First-principles data

GdNiB<sub>4</sub> [#65] by r²SCAN -> density 7.33 g/cc, decomposition energy ΔE<sub>d</sub> (compound minus competing phases) 87 meV atom⁻¹, cohesive energy per atom 6.10 eV per atom, DOS at E<sub>F</sub> 0.31 per eV per atom
NaBe4P3 [R-3m] by r²SCAN -> electronic dielectric permittivity ε<sub>el</sub> (r2SCAN meta-GGA) 7.60
Cd<sub>2</sub>GeSe<sub>4</sub> [#82] by r²SCAN -> high-frequency dielectric constant 7.09
NaAgIn<sub>4</sub>Bi [#123] by GGA-PBEsol -> electron-phonon-coupling-weighted log-average phonon energy 4.6 meV, defect-free London length λ<sub>L</sub> 49 nm, intrinsic coherence length ξ<sub>0</sub> 166 nm, relative width of the superconducting gap distribution on the Fermi surface 26 %, electron–phonon coupling constant times mean square phonon energy 49 meV²
Nb5B8Cl2 [P-3m1] by r2SCAN+rVV10 -> average volume per atom 11.2 Å³/atom
LiW<sub>2</sub>O<sub>6</sub> [#71] by r²SCAN -> average volume per atom 11.4 Å³/atom
CeNbO<sub>4</sub> [#15] by r²SCAN (remark: the magnetic order is undecided) -> largest atomic magnetic moment 0.94 μB, magnetic polarization J 0.14 T, min(E<sub>non</sub>-FM) − E<sub>FM</sub> 0.0 meV per magnetic atom
HgF<sub>2</sub> [#225] by PBEsol, on the structure from r2SCAN+D4 -> electronic dielectric constant calculated with PBEsol 3.95
Zn6Ge3Se5S7 [P2221] by r2SCAN with independent particles and HSE06's gap, where absorption reaches 1 per μm -> photon energy at α = 1 × 10⁴ cm⁻¹ 2.60 eV
BeICl [P42/nmc], carriers: holes by PBEsol, with HSE06's band energies -> ρ<sub>acoustic</sub>/ρ<sub>total</sub> for holes, to the nearest 5% 0.0 %, density of states effective mass m*<sub>d</sub> of holes from HSE06 bands 3.74 mₑ
PdSO<sub>3</sub> [#11] by optB86b-vdW -> enthalpy of formation -0.91 eV per atom
TiSnTe [#129] by r2SCAN+rVV10 -> enthalpy of formation -0.49 eV per atom
CsVWO<sub>6</sub> [#1] by a learned potential, harmonic, on a structure that the potential relaxed and DFT didn't -> lowest Γ-point optical phonon frequency from a machine-learned potential (negative if imaginary) 40 cm⁻¹, highest Γ-point phonon frequency without LO-TO splitting (machine-learning potential) 985 cm⁻¹, MLIP-predicted frequency of the softest cell-doubling mode (negative for an unstable mode) 33 cm⁻¹, largest imaginary phonon frequency from a machine-learning potential (given as negative, 0 if none) 0 cm⁻¹, MLIP maximum phonon frequency 990 cm⁻¹, MLIP-predicted mean phonon wavenumber 374 cm⁻¹
Rb<sub>2</sub>Pt<sub>3</sub>Se<sub>4</sub> [#69], temperature: 300 by Boltzmann equation in PET-MAD, on a structure that the potential relaxed and DFT didn't -> orientationally averaged κ<sub>ph</sub> at T = 300 K from the BTE with MLIP force constants 0.78 W/mK, largest principal value of the lattice thermal conductivity tensor at 300 K (machine learning interatomic potential, phonon BTE) 1.18 W/mK, lattice thermal conductivity along the least conductive direction at 300 K (BTE, machine-learned potential) 0.19 W/mK, anisotropy factor κ<sub>lat</sub>(max)/κ<sub>lat</sub>(min) at T = 300 K from the BTE with MLIP force constants 6.16, MLIP-BTE average κ<sub>lat</sub> at 300 K with no isotope scattering 0.79 W/mK, mean relative phonon linewidth at 300 K (BTE, machine-learning potential) 4.0 %
PdAgCd<sub>2</sub> [#225] by r2SCAN, for the best-conducting or the mean polarisation (remark: above a zero of ε1 at 2.82 eV that is too damped to count) -> energy ħω_pl of the lowest plasma resonance (highest-conductivity or mean polarisation) 7.86 eV
CsHg(CO<sub>3</sub>)F [#174] by DD-r2SCANH with spin-orbit coupling -> calculated band gap 5.28 eV
fresnoite (Ba<sub>2</sub>TiSi<sub>2</sub>O<sub>8</sub>) by DD-RSH-CAM with spin-orbit coupling -> calculated DD-RSH-CAM minimum direct gap minus fundamental gap 0.05 eV
Cu<sub>2</sub>ZnSiTe<sub>4</sub> [#25] by r2SCAN+rVV10 -> enthalpy of formation -0.17 eV per atom
LuAu<sub>2</sub> [#139] by r²SCAN -> net magnetic moment μ 0.00 Bohr magnetons per atom
LaCoSiH [#129] by r²SCAN -> enthalpy of formation -0.70 eV per atom
Cs<sub>5</sub>SiP<sub>3</sub> [#62] by r2SCAN+rVV10 -> density 4.05 g/cc, decomposition energy ΔE<sub>d</sub> (compound minus competing phases) -72 meV atom⁻¹, cohesive energy per atom 2.73 eV per atom
BaAl<sub>4</sub>O<sub>7</sub> [#62] by the Bethe-Salpeter equation (on r2SCAN's bands, from G0W0's gap) -> calculated energy of the lowest optically active exciton (with E<sub>g</sub> from G0W0) 7.19 eV
ScZrGe [#129] by GGA-PBEsol -> density 5.96 g/cc, DOS at E<sub>F</sub> 0.63 per eV per atom
NaCuCdS<sub>2</sub> [#156] by r²SCAN -> static relative permittivity 10.7
MgIr<sub>2</sub>B<sub>2</sub> [#129] by LDA -> absorption length at 30.4 nm (TDDFT) 16.3 nm, absorption length at 58.4 nm (TDDFT) 6.9 nm, TD-DFT reflectivity R at λ = 30.4 nm 1.32 %, TD-DFT reflectivity R at λ = 58.4 nm 22.5 %
Na6ZnO4 [P63mc] by r²SCAN -> enthalpy of formation -1.46 eV per atom
ScBe<sub>4</sub>B [#191] by r²SCAN -> photon-energy span of the hyperbolic band 0.00 eV, C*<sub>ab</sub> 4, CIELAB lightness 80, a* (redness/greenness) -2, b* color value (+ yellow, − blue) 3, lowest plasma energy E<sub>p</sub> over electric-field directions 2.96 eV
LuNiGa<sub>4</sub> [#63], wavelength: 633, thickness: 10 by GGA-PBEsol -> b* color value (+ yellow, − blue) 2, C*<sub>ab</sub> 2, solar absorptivity of a planar surface 34 %, visible light transmittance of a film 10 nm thick 14 %, photon-energy span of the hyperbolic band 0.00 eV, reflectivity difference ΔR between polarisations at λ = 633 nm 6 points
Cd2PCl2 [P21/c] by r2SCAN+rVV10 -> net magnetic moment μ 0.00 Bohr magnetons per atom
ScRh<sub>3</sub>Ge<sub>2</sub> [#191] by r²SCAN -> enthalpy of formation -0.69 eV per atom
NaNO<sub>2</sub> [#44] by r²SCAN -> net magnetic moment μ 0.00 Bohr magnetons per atom
K3RhH4F10 [P1] by r2SCAN+rVV10 -> density 2.89 g/cc, decomposition energy ΔE<sub>d</sub> (compound minus competing phases) 29 meV atom⁻¹, cohesive energy per atom 3.72 eV per atom